Calculated properties

Task: estimate the transition-state theory on PBEsol result for a lone W adatom on the Ge-alloyed Cu(111) surface, with Ge in 25% of top-layer sites (remark: not checked against measurements; the adatom is metastable, as it's lower once it enters or rearranges the surface; functionals disagree on its spin; the added element's arrangement is assumed; the prefactor is assumed, and may be tenfold off; only a scale, as the barrier is under 3 kT).
Answer: surface-diffusion hop rate per path, lowest-barrier direction, 100 °C 6.7e+11 s⁻¹, surface-diffusion hop rate per path, lowest-barrier direction, 250 °C 1.9e+12 s⁻¹ and surface-diffusion hop rate per path, lowest-barrier direction, 400 °C 3.6e+12 s⁻¹

Task: estimate the transition-state theory on r2SCAN+rVV10 result for a single Ta adatom on W(100) (remark: this method missed its lab check on barriers; the slab's magnetism may be an artefact).
Answer: surface-diffusion hop rate per path, lowest-barrier direction, 25 °C 7.4e-17 s⁻¹, surface-diffusion hop rate per path, lowest-barrier direction, 100 °C 4.1e-11 s⁻¹, surface-diffusion hop rate per path, lowest-barrier direction, 250 °C 0.00014 s⁻¹ and surface-diffusion hop rate per path, lowest-barrier direction, 400 °C 0.62 s⁻¹